DFT results

PBEsol gives NaIrTe2 (P63/mmc) a mean atomic volume of 25.7 A^3/atom.
PBEsol predicts that InBN2 (P-4m2) (-1.5% uniaxial strain along [001]) has a mean atomic volume of 9.8 A^3/atom.
SevenNet-0 (machine-learned potential) predicts that ordered Hg0.2Zn0.8Te (I-4m2) (under 6 GPa) has a mean atomic volume of 27.6 A^3/atom.
optB86b-vdW predicts that SiSbSe3 (R-3) has a mean atomic volume of 26.3 A^3/atom.
SevenNet-0 (machine-learned potential) gives Rb2PdF2Br2 (Pmm2) a mean atomic volume of 29.1 A^3/atom.
BEEF-vdW gives Cs2Pb2I5Br (Amm2) a mean atomic volume of 50.6 A^3/atom.
PET-OMat-S (machine-learned potential) predicts that CaPtBr6 (R-3) has a mean atomic volume of 30.3 A^3/atom.
r2SCAN predicts that Ga2B3P5 (Imm2) has a mean atomic volume of 14.7 A^3/atom.